Computed values

Calculations on the gas-phase reaction SnCl3(NHMe) → SnCl3 + NHMe with a collision-limit estimate on ωB97M-V//PBE0-D3(BJ) (remark: not checked against measurements) yield an upper-limit estimate of log10(k<sub>∞</sub> / s⁻¹) at T = 200 °C of -10.7, an upper-limit estimate of log10(k<sub>∞</sub> / s⁻¹) at T = 300 °C of -5.6 and an upper-limit estimate of log10(k<sub>∞</sub> / s⁻¹) at T = 400 °C of -2.0.
With LAK on r2SCAN geometries, we obtain for an O atom (bonded to 4 In at 2.09 to 2.26 Å) in amorphous In-Zn mixed oxide with a molar In-to-Zn ratio of 1:1 (defect-free, melt-quenched sample 4) (remark: such values missed their lab check; a learned potential made the glass) a ¹⁷O quadrupolar coupling constant C_Q of -3.05 MHz.
Calculations on the aqueous cleavage of the Si-Si bond of Si(SiH3)2(OH)-SiH3 (a cluster model of silicon) by water (2 further explicit waters, in pure water, an alternative to the lowest path found, associative path) with ωB97M-V/C-PCM//B3LYP-D4 (remark: this method missed its lab check) yield a Gibbs free energy barrier at 25 °C (largest rise from the reactants or any preceding minimum) of 128.0 kJ mol⁻¹.
With r2SCAN+rVV10, we obtain for butanethiol adsorbed on hydroxylated rutile SnO2(110), with 4.7 terminal OH and 4.7 bridging OH per nm² (in-plane cell area 1.29 nm²) (remark: not checked against measurements; sensitive to the slab's thickness) a non-dissociative adsorption energy (negative if bound) of -0.67 eV.
With r2SCAN+rVV10, we obtain for Hf<sub>0.5</sub>Zr<sub>0.5</sub>O<sub>2</sub> (polar orthorhombic Pca2₁) doped with Gd on 6.25% of the cation sublattice and charge-balanced by vacancies on 1.56% of O sites (biaxially strained (+1%) (001) film, single Hf<sub>15</sub>Zr<sub>15</sub>Gd<sub>2</sub>O<sub>63</sub> SQS, coherent polarization reversal, O-crossing path through Pbcm (cation planes traversed)) (remark: not checked against measurements) a ferroelectric switching energy barrier of 147.1 meV per formula unit, an energy of the switched state referenced to the as-built state, dopants staying on the same sites of 4.5 meV per formula unit and a P<sub>s</sub> along c (ΔP/2) of 67.2 μC/cm².
With DFT-HSE06, we obtain for Ir at an interstitial site (Ir<sub>i</sub>) in diamond cubic Si (charge 0, spin 1/2, about Cs symmetry, nucleus: Si with 4 Si at 2.33 to 2.53 Å and 1 Ir at 2.38 Å, 4.69 Å from the atom with the most spin) (remark: the isotropic part lacks core polarization) an eigenvalue of A(²⁹Si) closest to zero of 2.01 MHz, a ²⁹Si A-tensor principal component of second-largest magnitude of 3.10 MHz and a largest-magnitude principal component of A(²⁹Si) of -47.2 MHz.
Calculations on an O atom (bonded to 4 Zn; 3.21 Å from the defect) (the lower in coupling of 2 such) at an O vacancy (charge 0; the missing O was bonded to 4 Zn; nearest metals Zn at 1.7 Å, Zn at 1.9 Å, Zn at 2.1 Å, Zn at 2.8 Å and Zn at 2.9 Å) in amorphous In-Zn mixed oxide with a molar In-to-Zn ratio of 1:5 with LAK on r2SCAN geometries (remark: such values missed their lab check; a learned potential made the glass; it may ionize in a larger cell; the sign means little, as η is near 1) yield a ¹⁷O quadrupolar coupling constant C_Q of 1.75 MHz.
With LAK, we obtain for GeIrSc (#62) (r2SCAN-relaxed structure, b < a < c) an areal ballistic conductance for transport normal to the (111) plane of 0.151 ×10¹⁵ S/m².